First-principles data

[rev-vdW-DF2//r2SCAN+rVV10] clean Si(111)-2×2 with adatoms, reaction PH3(g) → PH2* + H* (dissociative adsorption; PH2 goes to the Si rest atom and H to the Si adatom) at an adatom and the nearest rest atom (bare Si and bare Si), 1.54 nm² cell (remark: not checked against measurements): reaction energy (from the separated reactants to the product) = -1.81 eV